Simulation summary

Crystal  Symmetry  Case  Method  Remark  Result
cubic diamond (carbon)  -  complex of a substitutional beryllium impurity and a substitutional magnesium impurity, charge +1, spin 1/2, about Cs symmetry, nucleus: C with 3 C at 1.48 to 1.52 Å and 1 Mg at 2.02 Å, with the most spin, mean of 2 alike  HSE06  -  smallest-magnitude principal component of the carbon-13 HFC tensor 31.7 MHz; ¹³C hyperfine tensor eigenvalue with the second-largest absolute value 32.1 MHz; ¹³C hyperfine principal value A$_{zz}$ (largest in magnitude) 178 MHz; core-polarization contribution to the ¹³C isotropic hyperfine coupling constant -56.6 MHz
monoclinic HfO2  P21/c  Si on Hf's site next to Si on Hf's site, net spin 1 μB at charge -1 and 0 μB at charge -2  HSE06  one charge is never the lowest (negative U); such barriers missed their lab check, and real ones can be far lower  classical activation energy for electron capture at charge -1, from the CC diagram 0.01 eV; activation barrier for capture of an electron at charge -1, Marcus model 0.01 eV
β-Si3N4(0001) with 6.0 NH2 and 6.0 NH per nm², then modified (NH2 replaced by Cl: 0.7 per nm²)  -  recoil ejection of SiCl from the surface, kick along the outward normal to the group SiCl as a whole, which has 3 Si-N bonds to the surface and whose Si lies 2.30 Å below the highest atom, 1.50 nm² cell at 0 K, one trajectory after a recoil of 37.37 eV  r2SCAN molecular dynamics  -  angle between the flight direction and the surface normal as the Si comes clear 34 deg; kinetic energy of the outgoing silicon atom transverse to the surface normal as it comes free 0.69 eV; kinetic energy E$_{k}$ of the slab as the silicon atom comes free of the surface 2.48 eV; maximum substrate atom displacement at the moment of Si escape 1.67 Å
amorphous In-Ga-Zn oxide (In:Ga:Zn = 1:3:2)  -  O atom (bonded to 2 Ga and 1 Zn at 1.82 to 1.95 Å), defect-free, quenched sample 8  r²SCAN  such values missed their lab check; a learned potential made the glass  ¹⁷O quadrupole coupling C_Q (eQV_zz/h) 4.54 MHz; asymmetry parameter η of the electric field gradient tensor 0.76
single Cr atom adsorbed on Cu(110)  -  -  PBEsol  the same calculation in r2SCAN+rVV10 missed its lab check on barriers  minimum activation energy for surface diffusion by hopping 0.184 eV; hopping diffusion barrier E$_{hop}$ along the next-easiest direction after the easiest 1.247 eV; surface exchange barrier 0.299 eV
a-InGaO (In:Ga = 1:1)  -  O atom (bonded to 3 In and 1 Ga; 3.56 Å from the defect) at an O vacancy with one H 2.4 Å away (charge -1; as H on metal; the missing O was bonded to 1 In and 2 Ga; the metals nearest to the vacant site are Ga at 1.3 Å, In at 1.9 Å, Ga at 2.2 Å, Ga at 3.6 Å and In at 3.6 Å)  r²SCAN  such values missed their lab check; a learned potential made the glass; metals trap two of the electrons, and in HSE06 such forms are almost never as stable as charge +1  ¹⁷O quadrupole coupling C_Q (eQV_zz/h) 1.93 MHz; asymmetry parameter η of the electric field gradient tensor 0.51
elementary step WCl$_{5}$* → WCl$_{4}$* + Cl* on the Si termination of tetragonal WSi$_{2}$(112) at 7.2 nm⁻² H precoverage  -  1.24 nm² cell  RPBE//rev-vdW-DF2  the layer rearranges into a higher form than its reference, and a lower one may exist; the surface itself rearranges  E$_{TS}$ − E$_{IS}$, with the adsorbed reactant as initial state 0.59 eV
MFM capacitor at V = 0 (film: Pca21 ZrO$_{2}$ (001), both electrodes: Al (110))  -  8 cation planes thick, fcc Al strained to fit the film, abrupt single-domain model, polarization counted from cubic fluorite, polarized from bottom to top, with one O moved from the film's outermost layer into the electrode at the bottom interface, one per 80 Å², neutral cell, planes counted from the interface that the polarization points away from  r2SCAN+rVV10  not checked against measurements; the electrode is strained by up to 6.5%; an electrode reconstructed  change in band position relative to the Fermi level in cation plane 7 on introducing the defect -0.02 eV; change in band position relative to the Fermi level in cation plane 8 on introducing the defect -0.02 eV
hydroxylated monoclinic ZrO$_{2}$(001) (bridging OH density 7.5 nm⁻²)  -  band of the Zr-O stretch of OH bonded to two Zr (mixed with the bend of OH bonded to two Zr; one mode per cell) at the reacting site after the step O-H* + MoO2Cl2 → O-MoO2Cl* + HCl, 1.1 nm² cell  r2SCAN+rVV10  such values missed their lab check in r2SCAN+rVV10; the product may have lower forms; less sure, as it couples to atoms that were held  harmonic vibrational frequency 503 cm^-1; harmonic frequency with H replaced by D 463 cm^-1
c-boron nitride  -  boron self-interstitial, net spin 0 μB at charge +1 and 1 μB at charge 0, in a metastable form at charge +1  HSE06  such energies were too low in their lab check  vertical transition energy for radiative electron capture, initial charge state +1 0.63 eV; vertical optical ionization energy, electron to the conduction band, initial charge state 0 4.05 eV; vertical luminescence energy for valence-band hole capture, initial defect charge 0 1.74 eV; vertical hole photoionization energy of the defect in charge state +1 5.15 eV
the reaction Si2H6* → SiH3SiH2* + H* on Si-terminated PtSi(011) (axes b < a < c) precovered with 3.8 CH3 per nm²  -  1.58 nm² cell  harmonic transition-state theory on rev-vdW-DF2  this method missed its lab check on clean surfaces' barriers; any barrier to entering the layer is left out  common logarithm of the reaction probability per surface collision from the gas phase at 300 °C, layer blocking not included -1.7
clean TiN(100) surface after addition of 16.8 O/nm²  -  recoil ejection of O from the surface, kick along the outward normal to the O atom, which has 2 O-Ti bonds to the surface and lies 3.24 Å below the highest atom, 0.71 nm² cell at 0 K, one trajectory after a recoil of 10.56 eV  r2SCAN molecular dynamics  -  vertical rise Δz of O at 4.87 fs 0.54 Å; vertical rise Δz of O at 10.35 fs 1.07 Å; vertical rise Δz of O at 15.91 fs 1.51 Å; vertical rise Δz of O at 24.33 fs 2.03 Å; vertical rise Δz of O at 34.95 fs 2.56 Å; vertical rise Δz of O at 47.65 fs 3.07 Å
elementary step SiCl$_{4}$(ads) → SiCl$_{3}$(ads) + Cl(ads) on CsCl-structured RuSi(110) terminated by both Ru and Si, at PF$_{3}$ precoverage of 3.1 nm⁻²  -  0.97 nm² cell  harmonic transition-state theory on r2SCAN+rVV10//rev-vdW-DF2  the same calculation in rev-vdW-DF2 missed its lab check on clean surfaces' barriers; DFT didn't follow the whole path; may be too fast, as any rise to the separated fragments isn't counted  log10 of the forward rate constant in s⁻¹ at 200 °C 0.3; log10 of the forward rate constant in s⁻¹ at 300 °C 2.4; log10 of the forward rate constant in s⁻¹ at 400 °C 3.8; common logarithm of the reaction probability per surface collision from the gas phase at 300 °C, layer blocking not included -8.1
MoOF4 adsorbed on Mo(110) precovered with 10.7 F per nm²  -  1.12 nm² cell  RPBE//rev-vdW-DF2  the same calculation in rev-vdW-DF2 missed its lab check on clean surfaces; the layer rearranges into a higher form than its reference, and a lower one may exist; an adsorbed state may be short-lived; the layer has a lower arrangement that the search missed  adsorption energy E$_{ads}$ (negative = bound) -0.54 eV
step in which adsorbed Si$_{3}$H$_{8}$ and adsorbed I react to give adsorbed SiH$_{3}$SiH$_{2}$SiH$_{2}$ and adsorbed HI on Si/Ti-terminated Ti$_{5}$Si$_{3}$(0001)  -  -  r2SCAN+rVV10//rev-vdW-DF2  not checked against measurements; run without spin, with rev-vdW-DF2's change with spin added; the program warned about an electronic state; an adsorbate has partly split  reaction energy E$_{rxn}$, non-interacting separate adsorbates 1.59 eV
a-InZnO (In:Zn = 1:1)  -  O atom (of a hydroxyl; neighbours Zn at 1.98 Å (which has 4 O), In at 2.15 Å (5 O), Zn at 2.20 Å (4 O); H at 1.004 Å; 1.0 Å from the defect) at interstitial H (charge +1; as a hydroxyl; nearest metals Zn at 2.5 Å, Zn at 2.5 Å, In at 2.6 Å, Zn at 2.9 Å and Zn at 2.9 Å), 1 eV broadening, energy scale calibrated to ZnO's measured peak  r2SCAN with a full core hole  such values missed their lab check; a learned potential made the glass  O K-edge absorption onset at a cross section of 0.25 Mb 533.09 eV; O K-edge absorption centroid position in the 528–548 eV window 539.42 eV; X-ray energy at which the O K-edge absorption has its only peak 539.1 eV
RuTi  Pm$\bar{3}$m  substitutional potassium on the ruthenium site, rich limits set by the pure elements or spontaneous vacancies, ignoring other compounds  RPBE on r2SCAN geometries  not checked against measurements  K impurity formation energy in the Ru-rich limit, referenced to bulk K 7.56 eV; K impurity formation energy in the Ti-rich limit, referenced to bulk K 6.08 eV
copper dialuminide  I4/mcm  self-supporting film (orientation (101), thickness 1.12 nm), 18 atomic layers, both faces Al-terminated and cut 0.34 Å above the next Cu layer, with 4.3 Cl atoms/nm² adsorbed in an ordered layer on the top face, 300 K, current along [1-1-1], by projection on atomic spheres  r²SCAN  -  ballistic conductance projected onto layer 6 from the top (Al), normalised to the total 3.8 %; ballistic conductance projected onto layer 7 from the top (Al), normalised to the total 3.6 %; ballistic conductance projected onto layer 8 from the top (Cu), normalised to the total 10.6 %; ballistic conductance projected onto layer 9 from the top (Al), normalised to the total 4.6 %; ballistic conductance projected onto layer 10 from the top (Al), normalised to the total 4.4 %; ballistic conductance projected onto layer 11 from the top (Cu), normalised to the total 10.2 %
bixbyite indium(III) oxide  Ia$\bar{3}$  complex of substitutional molybdenum on the indium site and a missing indium atom, on the In site with 6 O neighbours at a mean 2.19 Å and the In site with 6 O neighbours at a mean 2.19 Å, net spin 0 μB at charge +2 and 1 μB at charge +1, in a metastable form at charge +1  HISS  one charge is never the lowest (negative U); this method missed its lab check  ε(+2/+1) − E$_{v}$ 2.22 eV; E$_{c}$ − ε(+2/+1) 1.32 eV
α-cristobalite SiO$_{2}$(101) with single silanols (one OH per surface Si) at 4.9 per nm²  -  reaction O-SiMe(OMe)2* + O3 → O-Si(OMe)2(OOOMe)* (oxidant's insertion; following O-H* + SiMe(OMe)3 → O-SiMe(OMe)2* + MeOH; the grafted Si is bonded to one O of the surface), 1.63 nm² cell  transition-state theory on HSE06-D3(BJ)//r2SCAN+rVV10  not checked against measurements; a spin crossing wasn't calculated; one determinant describes ozone poorly; other bonds change too  log10(k/s⁻¹) from the adsorbed state at 300 °C 0.0; log10(k/s⁻¹) from the adsorbed state at 400 °C 1.7
reaction ZrCp2Cl* + AlH3Cl* → ZrHCp2Cl* + AlH2Cl* on Al-terminated D023-ZrAl3(110)  -  -  optB88-vdW//rev-vdW-DF2  this method puts whole depositions too far uphill  reaction energy E$_{rxn}$, non-interacting separate adsorbates -0.52 eV
Zr in place of one Co atom 2.1 Å below the Al/Co-terminated CoAl(110) surface  -  -  RPBE on rescaled rev-vdW-DF2 geometries  the same calculation in rev-vdW-DF2 missed its lab check on pure metals  substitution energy of Zr for Co relative to solid Zr and ferromagnetic bulk Co 1.18 eV; solute segregation energy (zero at the corresponding site 4.1 Å deep, negative where this site is more stable) -1.39 eV
amorphous In-Ga-Zn oxide (In:Ga:Zn = 1:3:6)  -  O atom (bonded to 3 Zn; 3.63 Å from the defect) at an O vacancy (charge +2; the missing O was bonded to 2 Ga and 1 Zn; nearest metals Ga at 1.6 Å, Ga at 2.0 Å, Zn at 2.4 Å, Ga at 3.3 Å and Zn at 3.3 Å)  r²SCAN  not checked against measurements; a learned potential made the glass; includes a lasting rearrangement of the glass; without the cell's charged background, about 0.2 eV higher per unit of positive charge; with the core hole its sign may differ  initial-state O 1s core-level binding energy shift relative to the O average in the defect-free film -0.46 eV; initial-state O 1s core-level shift (CLS) from the same atom's binding energy in the pristine structure 0.19 eV
4H-SiC(0001), with one H on each top Si atom  -  etch step (*C)3Si• + NF3(g) → (*C)3SiF + NF2(g) (the dangling bond taking F from NF3), 0.98 nm² cell  r2SCAN+rVV10  on the hexagonally stacked one of this polytype's two terraces  highest occupied orbital energy ε$_{HOMO}$ of the slab relative to E$_{vac}$ (post-step, any volatile product removed) -6.31 eV; vacuum-referenced energy of the slab's lowest unoccupied state after reaction and desorption of any volatile product -3.49 eV; change in perpendicular dipole moment per cell from the starting surface to the end of the step (positive towards the vacuum, any evolved gas removed) -0.10 e Å